When orthorhombic Al₄Ni₂YLa (space group Amm2, no. 38) is calculated with r2SCAN, the average volume of lanthanum atoms by Bader partitioning is 22.8 Å^3, the average volume of yttrium atoms by Bader partitioning is 17.1 Å^3, the average volume of nickel atoms by Bader partitioning is 26.8 Å^3 and the average volume of aluminum atoms by Bader partitioning is 14.3 Å^3.
When hexagonal Pd₆Ba₂P₃ (space group P-62m, no. 189) is calculated with r2SCAN, the average volume of barium atoms by Bader partitioning is 23.7 Å^3, the average volume of palladium atoms by Bader partitioning is 18.9 Å^3 and the average volume of phosphorus atoms by Bader partitioning is 18.9 Å^3.
When monoclinic IrNiAs₆ (space group C2/m, no. 12) is calculated with r2SCAN, the average volume of nickel atoms by Bader partitioning is 12.1 Å^3, the average volume of iridium atoms by Bader partitioning is 19.4 Å^3 and the average volume of arsenic atoms by Bader partitioning is 19.6 Å^3.
We ran r2SCAN on orthorhombic CuLaSrS₃ (space group Cmcm, no. 63) and found that its average volume of strontium atoms by Bader partitioning is 19.4 Å^3, its average volume of lanthanum atoms by Bader partitioning is 20.5 Å^3, its average volume of copper atoms by Bader partitioning is 14.0 Å^3 and its average volume of sulfur atoms by Bader partitioning is 29.7 Å^3.
We ran r2SCAN on monoclinic Ir₂La₃Ge₄ (space group C2/m, no. 12) and found that its average volume of lanthanum atoms by Bader partitioning is 22.0 Å^3, its average volume of iridium atoms by Bader partitioning is 26.9 Å^3 and its average volume of germanium atoms by Bader partitioning is 21.8 Å^3.
We ran r2SCAN on TiRh4Zn3 (space group I4/mmm) and found that its average volume of titanium atoms by Bader partitioning is 8.9 Å^3, its average volume of rhodium atoms by Bader partitioning is 16.8 Å^3 and its average volume of zinc atoms by Bader partitioning is 10.7 Å^3.
When Rh3Sn2 (space group P-3m1) is calculated with r2SCAN, the average volume of rhodium atoms by Bader partitioning is 19.1 Å^3 and the average volume of tin atoms by Bader partitioning is 15.9 Å^3.
When monoclinic Pt₄Ni₃Co₂ (space group C2/m, no. 12) is calculated with r2SCAN, the average volume of cobalt atoms by Bader partitioning is 10.4 Å^3, the average volume of nickel atoms by Bader partitioning is 10.3 Å^3 and the average volume of platinum atoms by Bader partitioning is 16.4 Å^3.
When tetragonal Pd₅Sr₂As₂ (space group P4/mmm, no. 123) is calculated with r2SCAN, the average volume of strontium atoms by Bader partitioning is 17.5 Å^3, the average volume of palladium atoms by Bader partitioning is 20.9 Å^3 and the average volume of arsenic atoms by Bader partitioning is 20.3 Å^3.
We ran r2SCAN+rVV10 on triclinic C₁₂H₁₄I₂N₂O₈ (space group P-1, no. 2) and found that its average volume of carbon atoms by Bader partitioning is 10.3 Å^3, its average volume of hydrogen atoms by Bader partitioning is 5.3 Å^3, its average volume of oxygen atoms by Bader partitioning is 18.9 Å^3, its average volume of nitrogen atoms by Bader partitioning is 10.8 Å^3 and its average volume of iodine atoms by Bader partitioning is 13.2 Å^3.
We ran r2SCAN+rVV10 on monoclinic BiRbSiS₄ (space group P2₁/c, no. 14) and found that its average volume of rubidium atoms by Bader partitioning is 28.2 Å^3, its average volume of bismuth atoms by Bader partitioning is 21.7 Å^3, its average volume of silicon atoms by Bader partitioning is 5.5 Å^3 and its average volume of sulfur atoms by Bader partitioning is 31.9 Å^3.
We ran r2SCAN on cubic BiAuAg (space group F-43m, no. 216) and found that its average volume of silver atoms by Bader partitioning is 21.4 Å^3, its average volume of gold atoms by Bader partitioning is 23.7 Å^3 and its average volume of bismuth atoms by Bader partitioning is 27.5 Å^3.
We ran r2SCAN+rVV10 on monoclinic ZrAu₂Te₃ (space group C2/m, no. 12) and found that its average volume of gold atoms by Bader partitioning is 24.4 Å^3, its average volume of zirconium atoms by Bader partitioning is 14.7 Å^3 and its average volume of tellurium atoms by Bader partitioning is 33.0 Å^3.
When monoclinic AlNi₂Y₄Ge₄ (space group C2/m, no. 12) is calculated with r2SCAN, the average volume of yttrium atoms by Bader partitioning is 15.7 Å^3, the average volume of nickel atoms by Bader partitioning is 15.9 Å^3, the average volume of aluminum atoms by Bader partitioning is 22.1 Å^3 and the average volume of germanium atoms by Bader partitioning is 24.0 Å^3.
We ran r2SCAN on Ta3CrAl2C (space group Fd-3m) and found that its average volume of tantalum atoms by Bader partitioning is 15.7 Å^3, its average volume of chromium atoms by Bader partitioning is 17.5 Å^3, its average volume of aluminum atoms by Bader partitioning is 11.7 Å^3 and its average volume of carbon atoms by Bader partitioning is 11.6 Å^3.
When triclinic C₁₄H₁₄O₅ (space group P-1, no. 2) is calculated with r2SCAN+rVV10, the average volume of carbon atoms by Bader partitioning is 8.5 Å^3, the average volume of hydrogen atoms by Bader partitioning is 6.3 Å^3 and the average volume of oxygen atoms by Bader partitioning is 15.0 Å^3.
We ran r2SCAN on stage-1 RbC₈ and found that its average volume of rubidium atoms by Bader partitioning is 35.2 Å^3 and its average volume of carbon atoms by Bader partitioning is 10.6 Å^3.
When cubic perovskite HgCsCl₃ is calculated with r2SCAN+rVV10, the average volume of cesium atoms by Bader partitioning is 37.9 Å^3, the average volume of mercury atoms by Bader partitioning is 19.0 Å^3 and the average volume of chlorine atoms by Bader partitioning is 30.2 Å^3.
We ran r2SCAN on orthorhombic NaUO₅B (space group Pbcm, no. 57) and found that its average volume of sodium atoms by Bader partitioning is 9.3 Å^3, its average volume of uranium atoms by Bader partitioning is 14.2 Å^3, its average volume of boron atoms by Bader partitioning is 1.5 Å^3 and its average volume of oxygen atoms by Bader partitioning is 16.3 Å^3.
We ran r2SCAN+rVV10 on monoclinic Pb₂Br₃Cl (space group C2/m, no. 12) and found that its average volume of lead atoms by Bader partitioning is 24.7 Å^3, its average volume of bromine atoms by Bader partitioning is 39.0 Å^3 and its average volume of chlorine atoms by Bader partitioning is 29.5 Å^3.
We ran r2SCAN on trigonal Pb₃Ba₉N₂ (space group P-3m1, no. 164) and found that its average volume of barium atoms by Bader partitioning is 32.6 Å^3, its average volume of lead atoms by Bader partitioning is 63.8 Å^3 and its average volume of nitrogen atoms by Bader partitioning is 18.4 Å^3.
When monoclinic V₃SrTl₂F₁₂ (space group C2/m, no. 12) is calculated with r2SCAN+U, the average volume of thallium atoms by Bader partitioning is 32.0 Å^3, the average volume of strontium atoms by Bader partitioning is 16.8 Å^3, the average volume of vanadium atoms by Bader partitioning is 8.5 Å^3 and the average volume of fluorine atoms by Bader partitioning is 14.4 Å^3.
When monoclinic RuNiBi₂O₆ (space group P2₁/c, no. 14) is calculated with r2SCAN+U, the average volume of bismuth atoms by Bader partitioning is 16.8 Å^3, the average volume of nickel atoms by Bader partitioning is 9.0 Å^3, the average volume of ruthenium atoms by Bader partitioning is 10.7 Å^3 and the average volume of oxygen atoms by Bader partitioning is 11.6 Å^3.
When NbFe4Pd (space group F-43m) is calculated with r2SCAN, the average volume of niobium atoms by Bader partitioning is 14.1 Å^3, the average volume of iron atoms by Bader partitioning is 12.0 Å^3 and the average volume of palladium atoms by Bader partitioning is 17.4 Å^3.